Computed values

A neutral Cu-on-In antisite (next to 6 Co) in CoCuIn2 (P6/mmm) (36-atom cell) was studied in DFT (r2SCAN) (remark: doubtful), where its net spin moment of the cell equals 13.68 μB.